In4Al5Sb9 [I-4m2] was studied in HSE06 with spin-orbit coupling, where its calculated band gap Eg equals 1.15 eV.
WTl2O6 [P42/mnm] was studied in r2SCAN, where its calculated band gap Eg equals 1.21 eV.
Na3Li8CuAl12O24 [P-3m1] was studied in HSE06, where its calculated band gap Eg equals 4.91 eV.
Within r²SCAN+rVV10, AgK3Se [Pnma] is found to have a calculated band gap Eg of 1.56 eV.
Nb2Ti6N8Te [Cmmm] was studied in r2SCAN, where its calculated band gap Eg equals 0.00 eV.
BiAgK4Se [Imma] was studied in G0W0 with spin-orbit coupling, where its calculated band gap Eg equals 1.66 eV.
Within r²SCAN+U, MnAs2O4 [C2] is found to have a calculated band gap Eg of 3.88 eV.
Within HSE06, Th2MgO2Te3 [I4/mmm] is found to have a calculated band gap Eg of 0.54 eV.
Within GW (G₀W₀@r²SCAN), Mg2SeS [R-3m] (start: r²SCAN) is found to have a calculated band gap Eg of 3.88 eV.
Cs2CuGaAs2 [Ibam] was studied in r²SCAN+rVV10, where its calculated band gap Eg equals 0.76 eV.
Within HSE06, Ga3InSb3As [Pmn21] is found to have a calculated band gap Eg of 0.49 eV.
Within r2SCAN, Ba4RhPd3 [P-3m1] is found to have a calculated band gap Eg of 0.00 eV.
Be3MgSe4 [P-4m2] was studied in HSE06, where its calculated band gap Eg equals 3.51 eV.
Mg4Sr2SbAs3 [P-3m1] was studied in r²SCAN+rVV10, where its calculated band gap Eg equals 1.43 eV.
Be2AlCN [P63/mmc] was studied in HSE06, where its calculated band gap Eg equals 2.99 eV.
Ag5YTe4 [P2/c] was studied in DD-r²SCANH with spin-orbit coupling, where its calculated band gap Eg equals 1.33 eV.
Within r2SCAN, Rh17Nb4Te4 [Amm2] is found to have a calculated band gap Eg of 0.00 eV.
zinc-blende manganese mononitride [F-43m] was studied in OFR2, where its calculated band gap Eg equals 0.00 eV.
RbF [P63/mmc] was studied in DD-RSH-CAM with spin-orbit coupling, where its calculated band gap Eg equals 11.75 eV. Experimentally, RbF (rock salt, Fm-3m) has a band gap of 10.3 eV (mostly low-temperature values).
Within r²SCAN0, rock-salt BaO [Fm-3m] is found to have a calculated band gap Eg of 4.23 eV. In experiments on it, the band gap is 3.98 eV (NaCl structure, 2 K, direct, at X).
Within r2SCAN, ThHf2O6 [C2/m] is found to have a calculated band gap Eg of 5.62 eV.
Within HSE06, InCs3O3 [P21/c] is found to have a calculated band gap Eg of 3.61 eV.
Ta2SiTe2Se2 [P21/c] was studied in HSE06, where its calculated band gap Eg equals 0.28 eV.
Within r²SCAN+rVV10, Ga2GeSiSe2 [R3m] is found to have a calculated band gap Eg of 1.02 eV.